DFT results

r2SCAN+rVV10 predicts that an Al atom (in AlCl2; bonded to 2 Cl, and to 2 N of the surface) of the adsorbed product of the step N-H* + AlCl3 → N-AlCl2* + HCl on (101̄0) surface of AlN with one NH₂ group bound to each outermost aluminum atom and one hydrogen atom to each outermost nitrogen atom (adsorbed at an areal density of 1.08/nm²) (remark: the product may have lower forms) has a length of the Al–Cl bond of 2.16 Å, a shortest Al(adsorbate)–N(surface) bond length of 1.88 Å, a longest adsorbate–surface Al–N bond of 1.90 Å and a vertical distance above the highest heavy atom of the adsorbate-free surface of 0.1 Å.

r2SCAN+rVV10 gives an Al atom (bonded to 3 Cl, and to F of the surface) of intact adsorbed AlCl3 on fluorinated MgO(111), with 13.1 bridging F per nm² (adsorbed at an areal density of 1.09/nm²) a length of the Al–Cl bond of 2.09 Å, a distance from adsorbate Al to the bonded surface F atom of 2.03 Å and a vertical distance above the highest heavy atom of the adsorbate-free surface of 2.3 Å.

r2SCAN+rVV10 predicts that an Al atom (in AlCl; bonded to Cl, and to 2 O of the surface) of the adsorbed product of the step O-H* + O-AlCl2* → (O)2AlCl* + HCl (earlier: AlCl3 monomer binds at O-H and loses Cl as HCl) on Si(100)-(2×1) with every dimer capped by one OH and one H, the OH groups aligned on one side of the row (adsorbed at an areal density of 0.85/nm²) (remark: the product may have lower forms) has a length of the Al–Cl bond of 2.07 Å, a shortest Al(adsorbate)–O(surface) bond length of 1.69 Å, a longest adsorbate–surface Al–O bond of 1.70 Å and a vertical distance above the highest heavy atom of the adsorbate-free surface of 0.7 Å.